Computed values

According to HSE06 hybrid DFT, interstitial O near the a-ZrO$_2$/a-Al$_2$O$_3$ interface (2.7 Å deep in the a-ZrO$_2$ layer measured from interface 1, with bonds to 1 Al and 1 O when charged +2, and to 3 Al when charged -2) (remark: one site in one model; includes a wider rearrangement of the stack; the defect moves or rebonds away from this site; its depth differs with its charge; this method missed its lab check) has a transition level above valence band of amorphous ZrO2 (+1/0) of 1.04 eV, a transition level below conduction band of amorphous ZrO2 (+1/0) of 4.02 eV, a transition level above valence band of amorphous Al2O3 (+1/0) of 1.09 eV and a transition level below conduction band of amorphous Al2O3 (+1/0) of 4.35 eV.